{"formula": "HfO2(-111) (monoclinic, clean surface)", "case": "Si atom (in Cl3Si; bonded to 3 Cl, and to O of the surface) of the adsorbed product of the step SiCl4 → SiCl3* + Cl*, surface coverage 0.76 nm⁻²", "xc": "HSE06 ΔSCF on r2SCAN+rVV10 geometries", "remark": "not checked against measurements; the product may have lower forms", "ΔBE(Si 2p3/2) vs. gas-phase SiCl4 (reference Si bonded to 4 Cl) [eV]": -1.37}
{"formula": "TiN(100) (clean surface)", "case": "Si atom (in I3Si; bonded to 3 I, and to Ti of the surface) of reacted SiI4 (split into I3Si (on Ti) and I (on Ti)), surface coverage 0.86 nm⁻²", "xc": "RPBE ΔSCF on r2SCAN+rVV10 geometries", "remark": "not checked against measurements; other products may be lower", "XPS chemical shift of Si 2p3/2 vs. Si bonded to 4 I in SiI4(g) (adsorbate-free surface work function added) [eV]": -4.92}
{"formula": "amorphous SiO2 with 4.1 F per nm²", "case": "Si atom (bonded to 3 O and C) of intact adsorbed (3-aminopropyl)triethoxysilane, coverage 0.69 per nm²", "xc": "PBEsol ΔSCF on r2SCAN+rVV10 geometries", "remark": "not checked against measurements; one small patch, and a learned potential made the glass; the surface is metastable, as it has a lower form", "core-level Si 2p3/2 binding-energy shift (relative to Si bonded to 3 O and C in gaseous APTES) [eV]": 0.66}